Computed values

| Crystal | Space group | Theory | Remark | Result |
|---|---|---|---|---|
| Eu3InO | Pm-3m | r²SCAN | - | −ΔE for reaction with Mg(s) 0.07 eV per Mg atom; weight gain in the first step of magnesium uptake 24.9 % |
| La8Bi5Te | I-4 | r²SCAN | the crystal is unstable | −ΔE for reaction with Mg(s) 0.36 eV per Mg atom |
| LaCuSb2 | P4/nmm | r2SCAN+rVV10 | - | −ΔE for reaction with Mg(s) 0.65 eV per Mg atom; weight gain in the first step of magnesium uptake 5.4 % |
| triclinic Mn4Al11 | - | r²SCAN | - | −ΔE for reaction with Mg(s) 0.03 eV per Mg atom; weight gain in the first step of magnesium uptake 30.6 % |
| Y3ScO | Pm-3m | r²SCAN | the crystal is unstable | −ΔE for reaction with Mg(s) 0.42 eV per Mg atom |
| PrRu2Si2 | I4/mmm | r²SCAN | - | −ΔE for reaction with Mg(s) 0.00 eV per Mg atom; weight gain in the first step of magnesium uptake 0.0 % |
| CaMg5Sb4 | P-3m1 | r²SCAN | - | −ΔE for reaction with Mg(s) 0.00 eV per Mg atom; weight gain in the first step of magnesium uptake 0.0 % |
| Zr2GeTe | P63/mmc | r²SCAN | - | −ΔE for reaction with Mg(s) 0.58 eV per Mg atom; weight gain in the first step of magnesium uptake 4.2 % |
| PrRh2Ge2 | I4/mmm | r²SCAN | - | −ΔE for reaction with Mg(s) 0.16 eV per Mg atom; weight gain in the first step of magnesium uptake 24.7 % |
| SrMnO3 | Pm-3m | r²SCAN | the crystal is unstable | −ΔE for reaction with Mg(s) 3.75 eV per Mg atom |
| V2C | Pbcn | r²SCAN | - | −ΔE for reaction with Mg(s) 0.00 eV per Mg atom; weight gain in the first step of magnesium uptake 0.0 % |
| Sc7SiS5 | Cmcm | r²SCAN | the crystal is unstable | −ΔE for reaction with Mg(s) 0.36 eV per Mg atom |